Compound  Symmetry  Case  Theory  Remark  Result
rhodium (Rh)  Fm-3m, No. 225  freestanding 0.66 nm thick membrane with (111) surface orientation, made, 3-atomic-layer slab, ordered H adsorption on the top side at 8 × 10¹⁴ atoms/cm², conduction along [10-1] at 300 K, site-projected within atomic spheres  r²SCAN  magnetic here, unlike the bulk, perhaps spuriously; functionals differ widely on its moments  proportion of the total ballistic conductance G_bal in the hydrogen adlayer 0.2 %; fraction of the ballistic conductance carried by layer 1 from the top 31.8 %; fraction of the ballistic conductance carried by layer 2 from the top 34.7 %; fraction of the ballistic conductance carried by layer 3 from the top 33.3 %
molybdenum phosphide (MoP)  P-6m2, No. 187  freestanding 1.12 nm thick membrane with (10-10) surface orientation, made, thickness: 8 atomic layers, faces: nonequivalent, top termination: P, T: 300 K, current direction: [0001], projection: atomic spheres  r²SCAN  -  ballistic conductance projected onto layer 1 from the top (P), normalised to the total 6.9 %; ballistic conductance projected onto layer 2 from the top (Mo), normalised to the total 33.3 %; ballistic conductance projected onto layer 3 from the top (P), normalised to the total 1.8 %; ballistic conductance projected onto layer 4 from the top (Mo), normalised to the total 17.1 %; ballistic conductance projected onto layer 5 from the top (P), normalised to the total 1.2 %; ballistic conductance projected onto layer 6 from the top (Mo), normalised to the total 11.4 %
IrAl  Pm-3m, No. 221  unsupported Ø 0.96 nm nanowire with [111] axial orientation, made, wire stoichiometry Al14Ir14, 28-atom 1D unit cell, axial current, 300 K, resolved by projection on spheres around the atoms  r²SCAN  magnetic here, unlike the bulk, perhaps spuriously; functionals differ widely on its moments; another spin state competes; the k-mesh may miscount a channel  fraction of the ballistic conductance carried by undercoordinated atoms 82.0 %
Mo  Im-3m  free-standing 0.63 nm thick (100) film, 4 atomic layers, with 10.1 N atoms/nm² adsorbed in an ordered layer on the top face, 300 K, current along [001], by projection on atomic spheres  r²SCAN  magnetic here, unlike the bulk, perhaps spuriously; functionals differ widely on its moments  proportion of the total ballistic conductance G_bal in the nitrogen adlayer 3.5 %; fraction of the ballistic conductance carried by layer 1 from the top 29.3 %; fraction of the ballistic conductance carried by layer 2 from the top 17.7 %; fraction of the ballistic conductance carried by layer 3 from the top 12.5 %; fraction of the ballistic conductance carried by layer 4 from the top 37.0 %
CoSi2  Fm-3m  free-standing 0.87 nm diameter [110] nanowire, 18 atoms per repeat, as Co6Si12, 300 K, current along the wire, by projection on atomic spheres  r²SCAN  -  fraction of the ballistic conductance carried by undercoordinated atoms 76.0 %
iridium (Ir)  Fm-3m, No. 225  freestanding 1.16 nm thick membrane with (100) surface orientation, made, 6-atomic-layer slab, ordered F adsorption on the top side at 6.7 × 10¹⁴ atoms/cm², conduction along [011] at 300 K, site-projected within atomic spheres  r²SCAN  -  proportion of the total ballistic conductance G_bal in the fluorine adlayer 0.9 %; fraction of the ballistic conductance carried by layer 1 from the top 18.1 %; fraction of the ballistic conductance carried by layer 2 from the top 14.7 %; fraction of the ballistic conductance carried by layer 3 from the top 15.5 %; fraction of the ballistic conductance carried by layer 4 from the top 15.1 %; fraction of the ballistic conductance carried by layer 5 from the top 16.2 %
cobalt monosilicide (CoSi)  P213, No. 198  freestanding 2.41 nm thick membrane with (100) surface orientation, made, 44 atomic planes, Co/Si-terminated top and bottom, each cut 0.87 Å above the next Co/Si plane, 300 K, J ∥ higher-σ in-plane <100> axis, site-projected within atomic spheres  r²SCAN  magnetic here, unlike the bulk, perhaps spuriously; functionals differ widely on its moments  ballistic conductance projected onto layer 7 from the top (Si), normalised to the total 0.4 %; ballistic conductance projected onto layer 8 from the top (Co), normalised to the total 4.7 %; ballistic conductance projected onto layer 9 from the top (Co), normalised to the total 4.2 %; ballistic conductance projected onto layer 10 from the top (Si), normalised to the total 0.2 %; ballistic conductance projected onto layer 11 from the top (Si), normalised to the total 0.2 %; ballistic conductance projected onto layer 12 from the top (Co), normalised to the total 2.9 %
tungsten disilicide (WSi2)  I4/mmm, No. 139  freestanding 0.68 nm thick membrane with (110) surface orientation, made, 3-atomic-layer slab, ordered H adsorption on the top side at 5.6 × 10¹⁴ atoms/cm², conduction along [1-1-1] at 300 K, site-projected within atomic spheres  r²SCAN  -  proportion of the total ballistic conductance G_bal in the hydrogen adlayer 0.5 %; ballistic conductance projected onto layer 1 from the top (W + Si), normalized to the total 36.3 %; ballistic conductance projected onto layer 2 from the top (W + Si), normalized to the total 21.6 %; ballistic conductance projected onto layer 3 from the top (W + Si), normalized to the total 41.6 %
copper dialuminide (CuAl2)  I4/mcm, No. 140  freestanding 1.12 nm thick membrane with (101) surface orientation, made, 18 atomic planes, both surfaces ending in Al 0.34 Å above the adjacent Cu plane as cut, current in the [1-1-1] direction at 300 K, from atomic-sphere projections  r²SCAN  partly reconstructed from the ideal cut  ballistic conductance projected onto layer 1 from the top (Al), normalised to the total 4.1 %; ballistic conductance projected onto layer 2 from the top (Cu), normalised to the total 8.6 %; ballistic conductance projected onto layer 3 from the top (Al), normalised to the total 3.6 %; ballistic conductance projected onto layer 4 from the top (Al), normalised to the total 3.4 %; ballistic conductance projected onto layer 5 from the top (Cu), normalised to the total 9.0 %; ballistic conductance projected onto layer 6 from the top (Al), normalised to the total 3.5 %
copper (Cu)  Fm-3m, No. 225  freestanding 5.06 nm thick membrane with (110) surface orientation, made, 40 ML, T = 300 K, I ∥ [1-10], atomic-sphere projection  r²SCAN  -  fraction of the ballistic conductance carried by layer 13 from the top 2.5 %; fraction of the ballistic conductance carried by layer 14 from the top 2.5 %; fraction of the ballistic conductance carried by layer 15 from the top 2.5 %; fraction of the ballistic conductance carried by layer 16 from the top 2.5 %; fraction of the ballistic conductance carried by layer 17 from the top 2.5 %; fraction of the ballistic conductance carried by layer 18 from the top 2.5 %
Co  P63/mmc  free-standing 0.98 nm diameter [2-1-10] nanowire, 18 atoms per repeat, 300 K, current along the wire, by projection on atomic spheres  GGA-PBEsol  a lower magnetic state may have been missed  fraction of the ballistic conductance carried by undercoordinated atoms 70.0 %
molybdenum disilicide (MoSi2)  I4/mmm, No. 139  freestanding 0.68 nm thick membrane with (110) surface orientation, made, 3-atomic-layer slab, ordered O adsorption on the top side at 5.6 × 10¹⁴ atoms/cm², conduction along [1-1-1] at 300 K, site-projected within atomic spheres  r²SCAN  -  proportion of the total ballistic conductance G_bal in the oxygen adlayer 4.4 %; ballistic conductance projected onto layer 1 from the top (Mo + Si), normalized to the total 29.9 %; ballistic conductance projected onto layer 2 from the top (Mo + Si), normalized to the total 11.1 %; ballistic conductance projected onto layer 3 from the top (Mo + Si), normalized to the total 54.6 %
rhodium aluminide (RhAl)  Pm-3m, No. 221  unsupported Ø 0.81 nm nanowire with [111] axial orientation, made, wire stoichiometry Al10Rh10, 20-atom 1D unit cell, axial current, 300 K, resolved by projection on spheres around the atoms  r²SCAN  -  fraction of the ballistic conductance carried by undercoordinated atoms 88.0 %
scandium trialuminide (Al3Sc)  Pm-3m, No. 221  unsupported Ø 0.78 nm nanowire with [111] axial orientation, made, wire stoichiometry Al15Sc5, 20-atom 1D unit cell, axial current, 300 K, resolved by projection on spheres around the atoms  r²SCAN  magnetic here, unlike the bulk, perhaps spuriously; another spin state competes  fraction of the ballistic conductance carried by undercoordinated atoms 95.0 %
NiSi  Pnma  free-standing 1.19 nm diameter [100] nanowire, 48 atoms per repeat, as Ni24Si24, 300 K, current along the wire, by projection on atomic spheres  r²SCAN  -  fraction of the ballistic conductance carried by undercoordinated atoms 64.0 %
NiAl  Pm-3m  free-standing 1.86 nm thick (100) film, 13 atomic layers, both faces Al-terminated, 300 K, current along [010], by projection on atomic spheres  r²SCAN  -  ballistic conductance projected onto layer 1 from the top (Al), normalised to the total 2.4 %; ballistic conductance projected onto layer 2 from the top (Ni), normalised to the total 14.5 %; ballistic conductance projected onto layer 3 from the top (Al), normalised to the total 1.3 %; ballistic conductance projected onto layer 4 from the top (Ni), normalised to the total 13.5 %; ballistic conductance projected onto layer 5 from the top (Al), normalised to the total 1.4 %; ballistic conductance projected onto layer 6 from the top (Ni), normalised to the total 16.2 %